DFT results

[HSE06] ScPd2ZnGa2 [P-3m1], on the lattice of ScPd2AgGa2: electronic DOS in a window of about ±0.2 eV centered on the Fermi energy = 0.410 states/eV per atom
[HSE12] ordered Zr0.5Hf0.5SeTe [P2/m], cell parameters taken from ZrTiSe2Te2: theoretical E_gap = 0.00 eV